Calculated properties

Crystal; Symmetry; System; Method; Remark; Result
Al6P5N; P31m; +1.2% biaxial strain in the (0001) plane; DFT (PBEsol); -; "energy relative to the unstrained cell 3.396 meV/atom; mean in-plane stress, positive in tension 2.474 GPa"
In2AlGaO6; R3, no. 146; ε_biax = -1% in the (0001) plane; HSE06@PBE; -; calculated band gap 3.9 eV
ScGa2BN4; Pm, no. 6; -; DFT (PBE); -; volume 11 Å³ per atom
IrPdGeSi; Pm; -; PET-OMat-S (machine-learned potential); -; "shear modulus (Hill average) 69.31 GPa; Young's modulus (Hill average) 181.5 GPa"
MgZnCl4; C2/m, no. 12; ε_biax = +1.6% in the (100) plane; HSE06@PBE; -; calculated band gap 5.7 eV
sodium metathioborate; Pmc2_1, no. 26; -; r2SCAN meta-GGA; -; calculated band gap 0.7 eV
GeSb2SeTe3; -; two-dimensional (2D) nanosheet; HSE06@PBE; doubtful; ionization potential 4.7 eV
Tm5Mn2In4; Pbam; -; DFT (PBE); -; energy of formation -0.3 eV per atom